DFT results

At the PET-OMat-S (machine-learned potential) level, ordered Sn₀.₅Ge₀.₅O₂ (space group P-42₁m, tetragonal) (superlattice with a 2 + 2 repeat) shows a K0 of 179 GPa.
At the SevenNet-l3i5 (machine-learned potential) level, TaNb3Co4 (space group I4mm) (remark: doubtful: it relaxed to a cell whose proportions differ from the given one's by over 8%) shows a K0 of 266 GPa.